First-principles data

HISS gives a vacancy of Ti in tetragonal SrTiO3 (I4/mcm) (net spin 1 μB at charge -1 and 0 μB at charge -2, in a metastable form at charge -1) (remark: one charge is never the lowest (negative U); depends on the cell's size; may include a distortion of the host itself; from an extrapolated curve; such values missed their lab check) a ΔE_rel at q = -1, initial geometry q = -2 of 1.61 eV and a mean number of phonons emitted (Huang–Rhys factor) on relaxing in charge state -1 from the charge -2 geometry of 43.
DD-r²SCAN predicts that a defect pair of carbon substituting for oxygen and copper in an interstitial position in α-quartz O2Si (P3221) (total spin moment of 1 μB in the +2 charge state and 2 μB in the +1 charge state) (remark: may be a broken-symmetry spin state; the spin is unsure; such values missed their lab check) has a ΔE_rel at q = +2, initial geometry q = +1 of 1.39 eV and a ΔE_rel at q = +1, initial geometry q = +2 of 1.34 eV.
DD-r²SCAN predicts that P on C's site next to a vacancy of C in 4H-SiC (P63mc) (on the hexagonal site of C and the quasi-cubic site of C, net spin 1 μB at charge +2 and 0 μB at charge +1, in a metastable form at charge +2) (remark: such values missed their lab check) has a ΔE_rel at q = +2, initial geometry q = +1 of 0.63 eV, a mean number of phonons emitted (Huang–Rhys factor) on relaxing in charge state +2 from the charge +1 geometry of 14, a ħΩ (charge +2, +2/+1 configuration coordinate) of 40 meV, a ΔE_rel at q = +1, initial geometry q = +2 of 0.61 eV, a mean number of phonons emitted (Huang–Rhys factor) on relaxing in charge state +1 from the charge +2 geometry of 13 and a ħΩ (charge +1, +2/+1 configuration coordinate) of 41 meV.
r²SCAN predicts that a defect pair of the gallium vacancy and hydrogen in an interstitial position in monoclinic Ga2O3 (at the Ga site with 4 O neighbors (average distance 1.84 Å), spin moment 1 μB in the +1 charge state and 2 μB in the 0 charge state, with the +1 charge state in a metastable structure) (remark: may be a broken-symmetry spin state; one charge is never the lowest (negative U); the spin is unsure; from an extrapolated curve; such values missed their lab check) has a ΔE_rel at q = +1, initial geometry q = 0 of 0.78 eV and a mean number of phonons emitted (Huang–Rhys factor) on relaxing in charge state +1 from the charge 0 geometry of 18.
r²SCAN gives antimony substituting for yttrium in cubic O3Y2 (at the Y site with 6 O neighbors (average distance 2.28 Å), spin moment 0 μB in the 0 charge state and 1 μB in the -1 charge state, with the 0 charge state in a metastable structure) (remark: one charge is never the lowest (negative U); from an extrapolated curve; such values missed their lab check) a ΔE_rel at q = -1, initial geometry q = 0 of 1.97 eV.
r²SCAN gives a defect pair of carbon substituting for nitrogen and the nitrogen vacancy in β-N4Si3 (at N sites with 3 Si neighbors (average 1.74 Å) and 3 Si neighbors (average 1.74 Å), spin moment 0 μB in the -2 charge state and 1 μB in the -3 charge state) (remark: the pair isn't bound at some charges; such values missed their lab check) a ΔE_rel at q = -2, initial geometry q = -3 of 0.88 eV, a mean number of phonons emitted (Huang–Rhys factor) on relaxing in charge state -2 from the charge -3 geometry of 14, a ħΩ (charge -2, -2/-3 configuration coordinate) of 54 meV, a ΔE_rel at q = -3, initial geometry q = -2 of 0.77 eV, a mean number of phonons emitted (Huang–Rhys factor) on relaxing in charge state -3 from the charge -2 geometry of 13 and a ħΩ (charge -3, -2/-3 configuration coordinate) of 50 meV.
HSE gives magnesium substituting for zirconium in m-O2Zr (total spin moment of 1 μB in the -1 charge state and 0 μB in the -2 charge state) (remark: one charge is never the lowest (negative U); from an extrapolated curve; such values missed their lab check) a ΔE_rel at q = -1, initial geometry q = -2 of 1.13 eV and a mean number of phonons emitted (Huang–Rhys factor) on relaxing in charge state -1 from the charge -2 geometry of 27.
DD-r²SCAN predicts that a vacancy of O next to a vacancy of O in HfZrO4 (Pc) (on the O site with 2 Hf + 2 Zr neighbours at a mean 2.19 Å and the O site with 2 Hf + 2 Zr neighbours at a mean 2.19 Å, net spin 1 μB at charge -1 and 0 μB at charge -2, in a metastable form at charge -2) (remark: one charge is never the lowest (negative U); such values missed their lab check) has a ΔE_rel at q = -1, initial geometry q = -2 of 0.66 eV, a mean number of phonons emitted (Huang–Rhys factor) on relaxing in charge state -1 from the charge -2 geometry of 17, a ħΩ (charge -1, -1/-2 configuration coordinate) of 28 meV, a ΔE_rel at q = -2, initial geometry q = -1 of 0.64 eV, a mean number of phonons emitted (Huang–Rhys factor) on relaxing in charge state -2 from the charge -1 geometry of 16 and a ħΩ (charge -2, -1/-2 configuration coordinate) of 28 meV.
HSE predicts that sodium substituting for aluminum in wurtzite AlN (total spin moment of 3 μB in the +1 charge state and 2 μB in the 0 charge state) (remark: the spin is unsure; such values missed their lab check) has a ΔE_rel at q = +1, initial geometry q = 0 of 0.59 eV, a mean number of phonons emitted (Huang–Rhys factor) on relaxing in charge state +1 from the charge 0 geometry of 9.6, a ħΩ (charge +1, +1/0 configuration coordinate) of 50 meV, a ΔE_rel at q = 0, initial geometry q = +1 of 0.56 eV, a mean number of phonons emitted (Huang–Rhys factor) on relaxing in charge state 0 from the charge +1 geometry of 8.4 and a ħΩ (charge 0, +1/0 configuration coordinate) of 55 meV.
r²SCAN gives ruthenium substituting for titanium in rutile (O2Ti) (total spin moment of 1 μB in the +3 charge state and 2 μB in the +2 charge state) (remark: depends on the cell's size; from an extrapolated curve; such values missed their lab check) a ΔE_rel at q = +3, initial geometry q = +2 of 0.52 eV and a mean number of phonons emitted (Huang–Rhys factor) on relaxing in charge state +3 from the charge +2 geometry of 14.
r²SCAN predicts that a defect pair of substitutional aluminum and a vacancy in cubic diamond (C) (total spin moment of 0 μB in the +1 charge state and 1 μB in the 0 charge state) (remark: such values missed their lab check) has a ΔE_rel at q = +1, initial geometry q = 0 of 0.04 eV, a mean number of phonons emitted (Huang–Rhys factor) on relaxing in charge state +1 from the charge 0 geometry of 0.43, a ħΩ (charge +1, +1/0 configuration coordinate) of 100 meV, a ΔE_rel at q = 0, initial geometry q = +1 of 0.04 eV, a mean number of phonons emitted (Huang–Rhys factor) on relaxing in charge state 0 from the charge +1 geometry of 0.42 and a ħΩ (charge 0, +1/0 configuration coordinate) of 101 meV.
HSE predicts that nitrogen substituting for oxygen in rhombohedral AlLaO3 (R-3c) (total spin moment of 1 μB in the 0 charge state and 0 μB in the -1 charge state) (remark: such values missed their lab check) has a ΔE_rel at q = 0, initial geometry q = -1 of 1.01 eV, a mean number of phonons emitted (Huang–Rhys factor) on relaxing in charge state 0 from the charge -1 geometry of 27, a ħΩ (charge 0, 0/-1 configuration coordinate) of 30 meV, a ΔE_rel at q = -1, initial geometry q = 0 of 1.08 eV, a mean number of phonons emitted (Huang–Rhys factor) on relaxing in charge state -1 from the charge 0 geometry of 29 and a ħΩ (charge -1, 0/-1 configuration coordinate) of 31 meV.